First-principles data

crystal & symmetry & system & functional & result \\
\hline
BaLaTi$_{2}$O$_{6}$ & P4/mmm & - & r²SCAN & DOS near E$_{F}$ (about ±0.2 eV) 0.273 states/eV per atom \\
CsBiSSe & R3m & -1.6% biaxial strain parallel to (0001) & r²SCAN & CBM effective mass 0.23 mₑ \\
Al$_{3}$SbO$_{7}$ & R3m & in the Al$_{3}$PO$_{7}$ lattice & r²SCAN & C13 165.0 GPa; C33 199.6 GPa; C44 103.1 GPa; ν (Hill average) 0.380; aggregate compressional wave velocity V$_{P}$ 7.582 km s⁻¹; polycrystalline transverse sound velocity 3.341 km s⁻¹ \\
Pb$_{3}$Sn$_{2}$ZnTe$_{6}$ & C2/m & - & r²SCAN & mean bond length between the Zn site and its 6 nearest neighbours 2.992 Å \\